Simulation summary

Rb₂TeI₂Cl₄ in I4/mmm, no. 139 was studied in r²SCAN+rVV10 with independent particles and HSE06's gap, at 589 nm, where its optical birefringence at λ = 589 nm (provided ħω is below the direct bandgap) equals 0.779 and its real part of the refractive index at 589 nm (provided the direct gap exceeds the photon energy) equals 2.47.
Rh₂LuB₂ in I4/mmm, no. 139 (wavelength: 633, thickness: 10) was studied in PBEsol, for the best-conducting or the mean polarisation (remark: above a zero of ε1 at 3.12 eV that is too damped to count), where its lowest plasmon excitation energy (polarization-averaged or polarized along the best-conducting direction) equals 17.40 eV.
Within r²SCAN+rVV10, Al₃Ni₂La in P6/mmm, no. 191 is found to have a theoretical density of 5.59 g cm⁻³, a formation energy with respect to competing phases of 61 meV per atom, an energy of cohesion of 4.80 eV per atom and a density of states at the Fermi level of 0.60 per eV per atom.
Within linear response in PBEsol, AlCaSiH in P4/nmm, no. 129 is found to have an electron-phonon coupling constant λ of 0.17.
NaBeBN2 in Ima2 was studied in r2SCAN, where its ε_∞ equals 3.74, its lowest Γ-point optical vibrational wavenumber equals 140 cm-1, its wavenumber of the highest vibrational mode at the Brillouin zone center with TO–LO splitting equals 1435 cm-1 and its average frequency of the IR-active modes equals 255 cm-1.
MoRe2Se4 in P-1 was studied in r²SCAN+rVV10, averaged at 300 K, where its average hole effective mass equals 1.25 m₀.
WHg₂Te₂O₈ in P-1, no. 2 was studied in HSE06, where its mean atomic volume equals 20.5 Å³/atom.
Ga₃MgLiAs₄ in P-43m, no. 215 was studied in HSE06+D3, where its calculated E_g equals 1.33 eV.
Within r²SCAN+rVV10, Sr2Sb in I4/mmm is found to have a theoretical density of 4.43 g cm⁻³, a formation energy with respect to competing phases of 30 meV per atom, an energy of cohesion of 3.29 eV per atom and a density of states at the Fermi level of 0.27 per eV per atom.
Within LDA, pyrite-type silicon diphosphide is found to have an attenuation length at a wavelength of 30.4 nm from time-dependent DFT of 262.5 nm, an attenuation length at a wavelength of 58.4 nm from time-dependent DFT of 28.4 nm, a 30.4 nm reflectivity calculated with time-dependent DFT of 0.37 %, a 58.4 nm reflectivity calculated with time-dependent DFT of 21.2 % and an absorption length ratio L_abs(30.4 nm)/L_abs(58.4 nm) of 9.2.
tritin octafluoride (Sn₃F₈) in P2₁/c, no. 14 was studied in r²SCAN+rVV10, where its net magnetization equals 0.00 μ_B/atom.
Within r²SCAN+rVV10, NaB₂N₂ in Pmc2₁, no. 26 is found to have a width of the transparency window above the lowest plasmon of 2.82 eV, a bandwidth of hyperbolic dispersion of 1.88 eV, a C* of 50, a CIELAB L* of 81, a CIE a* of -6 and a b* of 50.